Computed values

According to DD-PBE0, the O-site Cl dopant in amorphous InGaZnO (In/Ga/Zn = 1/3/6) (remark: a learned potential made the glass; not checked against measurements) has a standard deviation σ of the site-resolved reaction energies for filling oxygen vacancies of charge 0 from ½Cl2 to give defects of charge +1 with the Fermi level at the bottom of the conduction band of 0.78 eV and a standard deviation σ of the site-resolved reaction energies for filling oxygen vacancies of charge +2 from ½Cl2 to give defects of charge +1 with the Fermi level at the bottom of the conduction band of 0.59 eV. According to ωB97M-V//ωB97X-D3(BJ), the gas-phase ion-pair formation e⁻ + Co(SiCl3)(CO)4 → Co(CO)4⁺ + SiCl3⁻ + e⁻ (remark: not checked against measurements; far from the other functionals; the double hybrid and the other functionals disagree; a ground state's spin is unsure) has a 0 K thermochemical limit for the reaction of 6.54 eV. According to GGA-PBEsol, Hf_i in 4H-silicon carbide (lowest-energy structure on the migration pathway) (remark: a rival form or path lies close; not checked against measurements) has a lowest of the three principal elastic dipole components, charge +4, Fermi level pinned to the VBM (positive = lattice dilation) of 1.7 eV, a middle of the three eigenvalues of the elastic dipole P, charge state q = +4, Fermi level pinned at the VBM, P > 0 for expansion of 37.4 eV and a highest elastic dipole principal value for the defect with charge +4, Fermi level at the top of the valence band (expansion positive) of 41.1 eV. At the optB88-vdW//rev-vdW-DF2 level, RuCp2 adsorbed on Ru(0001) precovered with 10.1 O per nm² (slab area 1.59 × 10⁻¹⁴ cm² per cell) (remark: the same calculation in rev-vdW-DF2 missed its lab check on clean surfaces; includes a transfer of charge that depends on the cell, and is probably overstated) shows an adsorbate binding energy (negative = attractive) of -1.04 eV. According to RPBE on rescaled rev-vdW-DF2 geometries, a single As-for-Si substitution 3.4 Å under the mixed Si–Ti termination of TiSi(210) (axes b < c < a) (remark: the same calculation in rev-vdW-DF2 missed its lab check on pure metals) has a substitution energy E_sub with AsH3 gas minus 3/2 H2 as the As reservoir and solid Si as the Si reservoir of -0.01 eV and an energy change on moving the impurity to this site from an equivalent site 5.0 Å below the surface of 0.00 eV. At the optB88-vdW//rev-vdW-DF2 level, the surface step Al(Me-amd)(C2H5)* → Al(C2H5)* + Me-amd* on the Al/Sc-terminated Al3Sc(111) surface (Me-amd: N,N'-dimethylacetamidinate) (remark: this method puts whole depositions too far uphill) shows a surface reaction energy ΔE, each adsorbate in its own cell of 0.03 eV. At the rev-vdW-DF2 level, CH3CCHCCH on Al/Co-terminated CoAl(110) shows a minimum bond length from adsorbed-species carbon to surface cobalt of 1.91 Å, a minimum bond length from adsorbed-species carbon to surface aluminum of 2.07 Å and a longest intra-adsorbate C-C bond length of 1.52 Å. At the rev-vdW-DF2//r2SCAN+rVV10 level, the reaction [C4H9S]* + HfCp(NMe2)3 → NMe2* + [C4H9S]Hf(C5H5)(NMe2)2 (HfCp(NMe2)3 = (cyclopentadienyl)tris(dimethylamido)hafnium) at a full inhibitor layer of butanethiol (bound by BuSH + OH* → C4H9S* + H2O; 3.3 per nm²), less one molecule per cell, on amorphous HfO2 with 6.7 OH per nm² (1.19 nm² cell) (remark: not checked against measurements; from a constrained structure, not a true saddle; one patch of a glass that a learned potential made; the constraint may raise the top; the products lie above the transition state) shows a transition-state level, with the zero of energy at the separated reactants of 0.76 eV.